DFT results

With RPBE + transition-state theory with r²SCAN vibrations, we obtain for Zr4Al3 (P6/mmm) (0.2 at.% excess Al) (remark: the same calculation in r2SCAN missed its lab check on diffusion in compounds; leaves out a mechanism that could be faster; a lower path may exist) a Arrhenius activation energy at 300 °C of the net-transport (not tracer) diffusivity of Zr (along c) of 1.68 eV, a log10 of the net-transport (not tracer) diffusivity of Zr in cm²/s at 100 °C (along c) of -26.0, a log10 of the net-transport (not tracer) diffusivity of Zr in cm²/s at 300 °C (along c) of -18.1 and a log10 of the net-transport (not tracer) diffusivity of Zr in cm²/s at 400 °C (along c) of -15.9.

With RPBE + transition-state theory with r²SCAN vibrations, we obtain for tetragonal Al3Zr (zirconium trialuminide) (I4/mmm, no. 139) (D0_23-ordered, no deviation from stoichiometry) (remark: the same calculation in r2SCAN missed its lab check on diffusion in compounds; a lower path may exist) a Arrhenius activation energy at 300 °C of the net-transport (not tracer) diffusivity of Zr (in the basal plane) of 3.89 eV, a log10 of the net-transport (not tracer) diffusivity of Zr in cm²/s at 100 °C (in the basal plane) of -53.5, a log10 of the net-transport (not tracer) diffusivity of Zr in cm²/s at 300 °C (in the basal plane) of -35.2 and a log10 of the net-transport (not tracer) diffusivity of Zr in cm²/s at 400 °C (in the basal plane) of -30.1.

Calculations on ZrSi (Cmcm) (0.2 at.% excess Zr) with RPBE + transition-state theory with r²SCAN vibrations (remark: the same calculation in r2SCAN missed its lab check on diffusion in compounds; a lower path may exist) yield a Arrhenius activation energy at 300 °C of the net-transport (not tracer) diffusivity of Zr (along a) of 3.72 eV, a log10 of the net-transport (not tracer) diffusivity of Zr in cm²/s at 100 °C (along a) of -53.1, a log10 of the net-transport (not tracer) diffusivity of Zr in cm²/s at 300 °C (along a) of -35.5 and a log10 of the net-transport (not tracer) diffusivity of Zr in cm²/s at 400 °C (along a) of -30.6.

With PBEsol + transition-state theory with r²SCAN vibrations, we obtain for ZrSi2 (Cmcm) (0.2 at.% excess Si) (remark: the same calculation in r2SCAN missed its lab check on diffusion in compounds; a lower path may exist) a Arrhenius activation energy at 300 °C of the net-transport (not tracer) diffusivity of Zr (along b) of 5.34 eV, a log10 of the net-transport (not tracer) diffusivity of Zr in cm²/s at 100 °C (along b) of -75.3, a log10 of the net-transport (not tracer) diffusivity of Zr in cm²/s at 300 °C (along b) of -50.1 and a log10 of the net-transport (not tracer) diffusivity of Zr in cm²/s at 400 °C (along b) of -43.1.

Calculations on cubic Zr3Al (Pm-3m, no. 221) (Al-rich by 0.2 at.%) with PBEsol + transition-state theory with r²SCAN vibrations (remark: the same calculation in r2SCAN missed its lab check on diffusion in compounds; leaves out a mechanism that could be faster; a lower path may exist) yield a Arrhenius activation energy at 300 °C of the net-transport (not tracer) diffusivity of Zr of 2.96 eV, a log10 of the net-transport (not tracer) diffusivity of Zr in cm²/s at 100 °C of -41.4, a log10 of the net-transport (not tracer) diffusivity of Zr in cm²/s at 300 °C of -27.5 and a log10 of the net-transport (not tracer) diffusivity of Zr in cm²/s at 400 °C of -23.6.